DFT-r2SCAN run on orthorhombic DyPdGa in No. 62 finished: volume = 19.4 Å³/atom
r2SCAN+rVV10 run on rhombohedral ScSb3Te6 in No. 166 finished: volume = 32.4 Å³/atom
DFT-r2SCAN run on Co7Ni3 in Amm2 finished: bulk modulus = 225 GPa
DFT-HSE06 run on orthorhombic SrEr2O4 in No. 62 (remark: 4f levels left out) finished: calculated least direct gap = 5.35 eV
DFT-r2SCAN run on LiNdGeO4 in Pbcn (remark: 4f moments left out) finished: net magnetic moment = 0.00 μB/atom
r2SCAN+rVV10 run on Zr2Au3 in P4/nmm, (111) surface finished: surface energy = 1.77 J/m2
HSE06 with spin-orbit coupling where it matters, over all directions run on SnSe15O32 in Cm, carriers: electrons finished: mean electron effective mass = 1.89 m_e
r2SCANh run on triclinic ordered Mg0.0625Hg0.4375Zn0.5S in No. 1 finished: formation energy = -0.69 eV/atom
r2SCAN+U, scaled to measurement run on CdBe2Se3 in Cmc21 finished: energy of Mn²⁺'s emission from r2SCAN+U = 2.23 eV
DFT-r2SCAN run on tetragonal Zr3Si2 in No. 127 finished: shear modulus = 94 GPa, Young's modulus = 231 GPa
DFT-r2SCAN run on monoclinic Ba2Ru3O10(1 1 0) surface in No. 12 finished: work function = 5.78 eV
r2SCAN+U run on La16Ni7MnIr8O48 in P-1 finished: shear modulus = 54 GPa, Young's modulus = 145 GPa